First-principles data

r²SCAN run on Sc3Al2InN6 (Pmm2) finished: average electron effective mass = 0.45 m_e
r²SCAN run on GaYBN₃ (P3m1) finished: average electron effective mass = 0.23 m_e
rev-vdW-DF2 run on BaSrHf2O6 (P4/mmm), -1.2% uniaxial strain along [001] finished: average electron effective mass = 0.45 m_e
AM05 run on HfSi₅N₈ (I4̄) finished: average electron effective mass = 0.84 m_e
r²SCAN run on NaLiTa₂O₆ (R3) finished: average electron effective mass = 0.92 m_e
GGA-PBE run on monoclinic caustic soda, ε_biax = +2% in the (001) plane, all other strains zero finished: average electron effective mass = 0.49 m_e
GGA-PBEsol run on AlGaB₂As₄ (P4̄2m) finished: average electron effective mass = 0.37 m_e
optB88-vdW run on CrSi2 (P6422), -1.2% uniaxial strain along [0001] finished: average electron effective mass = 0.88 m_e [measured: unstrained CrSi2 (C40, P6222): electron mass = 20.2 m_e (density-of-states)]
GGA-PBEsol run on cubic yttrium sesquioxide (Ia3̄), ε_biax = -3% in the (001) plane, all other strains zero finished: average electron effective mass = 0.55 m_e
r²SCAN run on Ge₂Si (Imma), +0.75% shear deformation between [001] and [100] finished: average electron effective mass = 0.22 m_e
GGA-PBE run on ordered ZnSe₀.₇₅Te₀.₂₅ (Cm) finished: average electron effective mass = 0.08 m_e
GGA-PBE run on Lu₂GaAlO₆ (R3) finished: average electron effective mass = 0.38 m_e